First-principles data

compound & system & functional & remark & highest harmonic vibrational frequency of the defect atoms (host fixed) [cm^-1] & net Bader charge of that chlorine atom [e] \\
\hline
O-site Cl dopant in low-density a-InGaZnO$_{4}$ (5.53 g/cc) & charge +1, as a chloride ion, with Cl bonded to Zn at 2.37 Å, In at 2.70 Å, In at 2.99 Å & r2SCAN & a learned potential made the glass & 245 & -0.67 \\